[DFT (LDA)] As2 Bi1 Sb1 (R3m), +0.5% uniaxial strain along [1-100] (remark: without LO-TO splitting): highest optical phonon frequency at Γ = 210 cm⁻¹
[PET-OMat-S (machine-learned potential)] Nb1 Ni1 Ru1 W1 (Pmmm): K_0 = 241 GPa